Ar at the Σ13 symmetric tilt grain boundary of bcc Mo with boundary plane (431) and tilt axis [-111], solute coverage of one atom per 1.01 nm² by DFT (PBEsol) (remark: the same calculation in r2SCAN missed its lab check) => segregation energy from a substitutional site in bulk Mo (negative if bound) (most stable site) -1.54 eV